Formula & Space group & System & Functional & Remark & Result \\
\hline
Al7InP8 & P-3m1 & - & MS-PBEl & - & reflectance at 589 nm 48.66 %; refractive index at 589 nm 5.115; extinction coefficient at 589 nm 1.567; refractive index at 193 nm 1.206; extinction coefficient at 193 nm 3.108 \\
Hf2Ir2Co2ZnIn & P-4m2 & - & r2SCAN & - & reflectance at 589 nm 48.83 %; refractive index at 589 nm 4.245; extinction coefficient at 589 nm 2.382; refractive index at 193 nm 1.717 \\
ordered In0.25Ga0.75As0.25Sb0.75 & P3m1, #156 & lattice fixed to that of InGa3PSb3 & rSCAN & - & reflectance at 589 nm 39.18 %; refractive index at 589 nm 4.244; extinction coefficient at 589 nm 0.643; refractive index at 193 nm 0.994; extinction coefficient at 193 nm 2.391 \\
Ruddlesden-Popper ZrBa2O4 & - & uniaxially strained by +2% along [001] & HSE06+BSE & - & reflectance at 589 nm 13.59 %; refractive index at 589 nm 2.167 \\
MgHfYAg & P4mm & on the lattice of MgHfZrAg & r2SCAN & - & reflectance at 589 nm 60.96 %; refractive index at 589 nm 3.051; extinction coefficient at 589 nm 3.853; refractive index at 193 nm 1.299; extinction coefficient at 193 nm 1.792 \\
Rb2GeClBr3 & Immm, #71 & lattice fixed to that of Cs2GeClBr3 & HSE06 & doubtful & reflectance at 589 nm 15.63 %; extinction coefficient at 589 nm 0.004 \\
Na2N2F & C2/m, #12 & - & r2SCAN & - & reflectance at 589 nm 84.07 %; refractive index at 589 nm 0.065; extinction coefficient at 589 nm 0.700; refractive index at 193 nm 1.656; extinction coefficient at 193 nm 0.079 \\
TiWPt2Si2 (titanium tungsten platinum silicide) & P2_1/m, #11 & - & PBEsol & - & reflectance at 589 nm 51.36 %; refractive index at 589 nm 3.654; extinction coefficient at 589 nm 2.897; refractive index at 193 nm 2.098; extinction coefficient at 193 nm 2.307 \\
LuInGe2O7 & C2/m, #12 & lattice fixed to that of InScGe2O7 & PBEsol & - & reflectance at 589 nm 11.24 %; refractive index at 589 nm 2.009; extinction coefficient at 589 nm 0.000; refractive index at 193 nm 2.306; extinction coefficient at 193 nm 0.607 \\
cubic perovskite lead metastannate & - & - & G0W0+BSE & - & reflectance at 589 nm 18.65 %; refractive index at 589 nm 2.520 \\
Au3InSb2 & Cmcm & -1% uniaxial strain along [100] & PBEsol & - & reflectance at 589 nm 78.25 %; refractive index at 589 nm 1.770; extinction coefficient at 589 nm 4.988; refractive index at 193 nm 0.961; extinction coefficient at 193 nm 1.866 \\
zinc dioxide & Pa-3, #205 & - & BLYP & - & reflectance at 589 nm 13.06 %; refractive index at 589 nm 2.132; extinction coefficient at 589 nm 0.000; refractive index at 193 nm 2.133; extinction coefficient at 193 nm 0.570 \\
WSn4C5 & P3m1 & - & r2SCAN+rVV10 & - & reflectance at 589 nm 28.86 %; refractive index at 589 nm 3.091; extinction coefficient at 589 nm 0.801; refractive index at 193 nm 2.259; extinction coefficient at 193 nm 2.224 \\
La2MoO6 (lanthanum molybdenum oxide) & I-42m, #121 & - & HSE06+BSE & - & reflectance at 589 nm 12.88 %; refractive index at 589 nm 2.119 \\
Ga3B3As4Sb2 & P3m1, #156 & - & PBEsol & - & reflectance at 589 nm 39.10 %; refractive index at 589 nm 4.198; extinction coefficient at 589 nm 0.743; refractive index at 193 nm 1.125; extinction coefficient at 193 nm 2.807 \\
Hg4Se3S & Cc & - & rev-vdW-DF2 & doubtful: the cells may differ in a second way, such as a distortion that only some of them made, so their differences needn't come from the stated change & reflectance at 589 nm 41.30 % \\
Pd-Ag compound Pd5Ag4 & I4/mmm, #139 & - & PBEsol & - & reflectance at 589 nm 63.27 %; refractive index at 589 nm 2.111; extinction coefficient at 589 nm 3.648; extinction coefficient at 193 nm 1.374 \\
ordered Ga0.6Al0.4P0.8Sb0.2 & R3m, #160 & under biaxial strain of -2.25% in the (11-20) plane, other dimensions fixed & PBEsol & - & reflectance at 589 nm 35.67 %; refractive index at 589 nm 3.954; extinction coefficient at 589 nm 0.215; refractive index at 193 nm 1.212; extinction coefficient at 193 nm 2.766 \\
potassium chromate(V) & I-42m, #121 & - & PBEsol & - & reflectance at 589 nm 9.861 %; refractive index at 589 nm 1.915; extinction coefficient at 589 nm 0.006; refractive index at 193 nm 1.939; extinction coefficient at 193 nm 1.162 \\
Pb3HgTe4 (lead mercury telluride) & P4/mmm, #123 & at a pressure of 8 GPa & SCAN & - & reflectance at 589 nm 68.37 %; extinction coefficient at 589 nm 5.068; refractive index at 193 nm 1.153; extinction coefficient at 193 nm 1.500 \\
PdPt3Sn8 & Pm-3m & - & TM & - & reflectance at 589 nm 60.70 %; extinction coefficient at 589 nm 3.767; extinction coefficient at 193 nm 2.356 \\
Ni-Ag-Au compound Ni8AgAu3 & P-6m2, #187 & - & PBEsol & - & reflectance at 589 nm 64.22 %; refractive index at 589 nm 2.259; extinction coefficient at 589 nm 3.825; refractive index at 193 nm 1.420; extinction coefficient at 193 nm 1.597 \\
Sc2Ti3N4 (scandium titanium nitride) & P-3m1, #164 & lattice fixed to that of Sc2Zr3N4 & PBEsol & - & reflectance at 589 nm 33.10 %; refractive index at 589 nm 2.531; extinction coefficient at 589 nm 1.633; refractive index at 193 nm 1.949; extinction coefficient at 193 nm 2.201 \\
ordered LaAl0.5Ga0.5O3 & R-3, #148 & - & G0W0+BSE & - & reflectance at 589 nm 12.60 %; refractive index at 589 nm 2.101 \\